Computed values

SSn, two-dimensional crystal, on the lattice of SnSe by DFT-HSE06 → computed minimum direct band gap 2.026 eV
Ba2HfO6Pb (P4/mmm) by DFT-r2SCAN → computed band gap 0.47 eV